Simulation summary

Within HSE06 hybrid DFT, LiNaO2 (space group Cmmm) (remark: doubtful: the cell and its end members may not have kept one structure) is found to have an energy relative to the composition-weighted average of LiO and NaO in their P42/mnm forms of 21.25 meV/atom.

LiNa3O4 (space group Amm2) was studied in RPA@r2SCAN, where its energy relative to the composition-weighted average of LiO and NaO in their P42/mnm forms equals 26.67 meV/atom.